Computed values

r2SCAN+rVV10 run on HgZnBe2Se4 (I-42m) finished: lattice thermal conductivity along the a axis at 300 K from the Boltzmann transport equation with r2SCAN = 5.51 W m⁻¹ K⁻¹, lattice thermal conductivity along the b axis at 300 K (BTE, r2SCAN) = 5.51 W m⁻¹ K⁻¹, phonon thermal conductivity along the c axis at 300 K from r2SCAN Boltzmann transport calculations = 2.93 W m⁻¹ K⁻¹, phonon MFP at 50% of cumulative κL at 300 K from the Boltzmann transport equation with r2SCAN = 35.6 nm, lattice contribution to the thermal conductivity at 300 K (directional average, single isotope per element, r2SCAN + BTE) = 4.81 W m⁻¹ K⁻¹, fractional four-phonon contribution to the inverse lifetime of heat-carrying phonons at 300 K from Boltzmann transport theory at the r2SCAN level = 15.4 %